Calculated properties

cubic niobium metal (Nb) in Im-3m, no. 229, unsupported 1.17-nm-thick nanosheet with (110) faces, made, 5 atomic layers, with 6.4 O atoms/nm² adsorbed in an ordered layer on the top face
functional: RPBE on rescaled r2SCAN geometries
remark: this method missed its lab check on elements' work functions
average work function of the top and bottom surfaces: 4.48 eV

initially clean Rh(111) after adsorption of 12.1 O atoms per nm², 0.75 nm² cell
functional: RPBE//r2SCAN+rVV10
remark: a rebuilt layer, which a real surface needn't reach; r2SCAN+rVV10 missed its lab check on level shifts; r2SCAN+rVV10's magnetism here may be an artefact
surface work function: 6.11 eV
Φ(modified) − Φ(unmodified): 1.12 eV

trigonal ditantalum nitride (Ta2N) in P-3m1, no. 164, unsupported 0.47-nm-thick nanosheet with (01-11) faces, made, 6 atomic layers, both faces Ta-terminated and cut 0.18 Å above the next N layer
functional: RPBE on rescaled r2SCAN geometries
remark: this method missed its lab check on elements' work functions
Φ: 3.57 eV

cubic elemental silver (Ag) in Fm-3m, no. 225, unsupported 0.71-nm-thick nanosheet with (111) faces, made, 3 atomic layers, with 6.9 N atoms/nm² adsorbed in an ordered layer on the top face
functional: RPBE on rescaled r2SCAN geometries
remark: this method missed its lab check on elements' work functions
average work function of the top and bottom surfaces: 5.06 eV